Simulation summary

PW91 run on ordered WS₁.₅Se₀.₅, isolated sheet, strained +1% along both in-plane axes finished: calculated band gap = 1.55 eV
PBE+D3(BJ) run on Bi2TeI (R-3m), -1.5% biaxial strain in the (0001) plane finished: volume = 36.2 Å³ per atom
PBE+D3(BJ) run on SrSe (Fm-3m, no. 225) finished: hole mass (harmonic mean over directions) = 0.409 m_e
DFT (LDA) run on SbVBr₈ (P2, no. 3), biaxially strained by -4.5% in the (010) plane finished: volume = 27.1 Å³ per atom
SevenNet-l3i5 (machine-learned potential) run on ScGa₂AlO₆ (Cm, no. 8) finished: volume = 11.3 Å³ per atom
DFT (r2SCAN) run on PtNiGeSi (P2₁/m, no. 11), +1.5% uniaxial strain parallel to [010] finished: calculated band gap = 0.00 eV
DFT (LDA) run on NiAs-type MoN, +3% [1-100] uniaxial strain, lateral dimensions fixed finished: density of states within about 0.2 eV of the Fermi level = 0.492 states/eV per atom, mean Fermi velocity = 6.609 10⁵ m/s
PET-MAD-S 1.6 (machine-learned potential) run on Zr₂S₂SeTe, isolated sheet, strained +3% along both in-plane axes finished: energy relative to the unstrained cell = 18.46 meV/atom, mean in-plane stress, positive in tension = 2.238 N/m